We ran r²SCAN on a neutral Cu-on-Te antisite (next to 2 Co and 2 Cu) in Co3Cu3Te8 [R-3m, no. 166] (28-atom supercell, elemental reference states) and found that its defect formation enthalpy ΔH_f is 2.20 eV.

We ran TASK on Bi substituting for Sn in CaNi4Sn2 [I4/mcm, no. 140] (sublattice concentration 1/8) and found that its D(E) averaged from about 0.4 eV below to about 0.4 eV above E_F is 0.583 states/eV per atom.

When a neutral Co-on-Rh antisite in Rh4Co [I4/m] (30-atom cell, Co-rich) is calculated with HSE (remark: doubtful: it includes the strain energy of another functional's geometry), the defect formation enthalpy ΔH_f is -0.41 eV.

When La3Li3Bi3Sb [Cc] is calculated with HSE (remark: doubtful: it includes the strain energy of another functional's geometry), the mixing enthalpy with respect to I-43d La3Li3Bi4 and I-43d La3Li3Sb4 is 1.877 meV atom⁻¹.

When the CuH2Ti2 (100) surface [I4/mmm, no. 139] (6.2-Å-thick slab) is calculated with optB88-vdW, the D(E) averaged from about 0.2 eV below to about 0.2 eV above E_F is 0.648 states/eV per atom.

When Al3InN4 [Amm2, no. 38] is calculated with HSE, the calculated band-gap energy is 3.39 eV.

When a neutral Si-site vacancy (site 3 of 4) in CGe7Si4Sn4 [Pm, no. 6] (32-atom supercell, elemental reference states) is calculated with r²SCAN, the defect formation enthalpy ΔH_f is 1.44 eV.

We ran r2SCAN+D3(BJ)-ATM on the Cu6HfZr (11-20) surface [R-3, no. 148] (11.1-Å-thick slab) (remark: doubtful: it includes the strain energy of another functional's geometry) and found that its surface energy is 2.11 J/m².

We ran PET-OMat-S (machine-learned potential) on the SnVW (110) surface [I4/mmm, no. 139] (8.9-Å-thick slab) and found that its surface energy is 1.73 J/m².

When Sb substituting for Sn in Si4Ge3Sn [C2] (1 in 6) is calculated with vdW-DF3-opt2 (remark: doubtful: it includes the strain energy of another functional's geometry), the substitutional energy is 0.35 eV.

We ran DD-r2SCANH on Na3AlF6 [P21/c] and found that its calculated largest E_g near the Fermi energy is 13.92 eV and its calculated highest occupied to lowest unoccupied eigenvalue gap is 13.92 eV.

When Sb4Te3SeBr4 [P3m1] is calculated with rVV10, the incompressibility is 27 GPa.

When a (110) film of Hf3Nb2C3N2 (about 9 Å thick (on the ordered crystal's own axes), with Ge for the outermost C) is calculated with r²SCAN, the D(E) averaged from about 0.2 eV below to about 0.2 eV above E_F is 0.388 states/eV per atom.

We ran r²SCAN on the (11-20) surface of BaMnWO6 [P312] (7.6 Å film) and found that its surface energy is 0.95 J/m².

When the Ag4Au4Sn (110) surface [I4/mmm, no. 139] (6.3-Å-thick slab) is calculated with HSE, the calculated band-gap energy is 0.00 eV.

We ran HSE on the Hf2NiTa (110) surface [P4/mmm, no. 123] (11.0-Å-thick slab) and found that its calculated band-gap energy is 0.00 eV.

We ran r2SCAN+D3(BJ) on Al substituting for In in InNb3 [Pm-3n, no. 223] (sublattice concentration 1/8) and found that its substitutional energy is -0.69 eV.

We ran optPBE-vdW on the Pt7Si2Zr (100) surface [I4/mmm, no. 139] (7.9-Å-thick slab) and found that its work function is 5.18 eV.

We ran HSE on Si substituting for Ge (3-fold site) in Ca3Ge4Pt2Rh2 [C2/m, no. 12] (sublattice concentration 1/12) and found that its D(E) averaged from about 0.4 eV below to about 0.4 eV above E_F is 0.301 states/eV per atom.

When a neutral interstitial N atom in AlMo2Ti3 [P4/mmm, no. 123] (24 atoms/cell) is calculated with DFT-LDA, the D(E) averaged from about 0.4 eV below to about 0.4 eV above E_F is 0.933 states/eV per atom.

When the O6PbRuTe (11-20) surface [P312, no. 149] (7.9-Å-thick slab) is calculated with GGA-PBEsol, the conduction band minimum below the vacuum level is 5.57 eV.

When Sn3Si3Ge8 [Cm] is calculated with r²SCAN, the average volume per atom is 24.5 Å3/atom.

We ran N12 on a thin (010)-oriented layer of I5InTl4 (t ≈ 10 Å, outermost In atoms replaced with Au) and found that its ionization potential is 4.82 eV.

We ran r²SCAN on the AsO6SbSr (11-20) surface [P312, no. 149] (7.7-Å-thick slab) and found that its ionization potential is 7.39 eV.

When C2Cr2MoZr [P4mm, no. 99] is calculated with r²SCAN, the D(E) averaged from about 0.4 eV below to about 0.4 eV above E_F is 0.586 states/eV per atom, the arithmetic mean of the Voigt and Reuss shear moduli is 145.3 GPa, the VRH-averaged elastic modulus E is 365.9 GPa, the C11 is 418.0 GPa, the C12 is 216.5 GPa and the C13 is 129.4 GPa.

When a two-dimensional crystal of Bi2SbScSe6 [Cm, no. 8] (number of layers: 1) is calculated with r2SCAN+D3(BJ) (remark: doubtful), the ionization potential is 5.89 eV.

When Pt5Zn [P4/mmm] is calculated with PET-OMat-S (machine-learned potential), the average volume per atom is 15.3 Å3/atom.

We ran PET-OMat-S (machine-learned potential) on a neutral S-site vacancy (site 3 of 4) in CdS [R3m, no. 160] (Cd-rich environment, 32 atoms per supercell) and found that its defect formation enthalpy ΔH_f is 1.36 eV.

When the H6LiNa2Rh (110) surface [Fm-3m, no. 225] (10.2-Å-thick slab) is calculated with WC, the ionization potential is 5.41 eV.

We ran DD-r2SCANH on As substituting for N in NOP [Cc, no. 9] (12.5% As doping) and found that its calculated largest E_g near the Fermi energy is 5.906 eV and its calculated highest occupied to lowest unoccupied eigenvalue gap is 5.906 eV.

We ran rev-vdW-DF2 on Zr substituting for Nb in IrNbSr [P4/nmm, no. 129] (sublattice concentration 1/8) and found that its D(E) averaged from about 0.4 eV below to about 0.4 eV above E_F is 0.816 states/eV per atom.

We ran GGA-PBEsol on Y4Ni3Ga [Pmm2] and found that its formation energy is -0.47 eV/atom.